Calculated properties

Cr4Sn [I4/m] was studied in HSEsol+SOC, where its near-Fermi-level density of states (DOS, window half-width ≈ 0.2 eV) equals 0.326 states/eV per atom.
TaNb2Mo8 [C2/m] (-1% biaxial strain in the (001) plane) was studied in HSE06, where its volume equals 15.9 Å³ per atom.